| crystal | symmetry | system | method | remark | result |
|---|---|---|---|---|---|
| orthorhombic SnSiO4 | C2221 | (110) slab, thickness t = 15.3 Å | DFT (PBEsol) | - | electron affinity (EA) 5.77 eV |
| CdGeBr4Cl2 | - | 2D sheet | optB88-vdW | doubtful: it includes the strain energy of another functional's geometry | ΔE_mix vs. isostructural 2D CdGeBr6 and 2D CdGeCl6 0.990 meV atom⁻¹ |